With r2SCAN, we obtain for Pd<sub>4</sub>Cu<sub>2</sub>Zn (P1) a nearest-neighbour Cu–Cu distance of 2.38 Å, a shortest Cu–Zn bond length of 2.43 Å, a shortest Pd–Zn bond length of 2.46 Å and a shortest Pd–Cu bond length of 2.48 Å.